First-principles data

## bare W(110), surface W atom (bonded to 10 W, and to 2 C and Hf of the adsorbate; 0.3 Å above the adsorbate-free surface's top heavy atom) beside intact adsorbed HfCp(NMe2)3, coverage 0.88 per nm²
r2SCAN on r2SCAN+rVV10 geometries results
remark: partly dissociated, with a bond stretched by over 18%
ground-state Bader charge of W: 0.33 e
net Bader charge of the core-ionized tungsten atom, core-hole charge included: -0.27 e

## GaN(10-10), with one NH2 on each top Ga and one H on each top N, after adsorbing 1.0 HF per nm², 0.99 nm² cell
r2SCAN+rVV10 results
mean net atomic charge (Bader) before modification, surface Ga that gains 1 added F neighbors: 1.69 e
mean net atomic charge (Bader) after modification, surface Ga with 1 added F neighbours: 1.78 e
avg. Ga-N back bond length, surface before modification, intact bonds, surface Ga with 1 added F: 1.954 angstrom
mean interatomic distance along intact Ga–N back bonds in the modified surface, for surface Ga binding 1 added F: 1.924 angstrom

## amorphous phase of In-Ga-Zn-O with 10:1:1 cation stoichiometry, In atom (bonded to 6 O; to 5 O without the defect; 3.12 Å from the defect) at interstitial H (charge +1; as a hydroxyl; nearest metals In at 2.8 Å, In at 2.9 Å, In at 2.9 Å, In at 3.0 Å and In at 3.0 Å)
r²SCAN results
remark: not checked against measurements; a learned potential made the glass; includes a lasting rearrangement of the glass; without the cell's charged background, about 0.2 eV higher per unit of positive charge; with the core hole its sign may differ
In 1s binding energy shift in the initial-state approximation, relative to the In mean in the pristine film: 0.15 eV
initial-state contribution to the In 1s binding energy shift, referenced to the same atom with no defect present: 0.19 eV

## rhodium monosilicide (RhSi) (Pnma), vacancy-mediated migration of Na, Si-site species + V_Si pair, cell setting with b < a < c
RPBE on r2SCAN geometries results
remark: not checked against measurements; the host rearranges differently round the pair and the lone vacancy
vacancy–solute binding energy, positive for attraction: 0.56 eV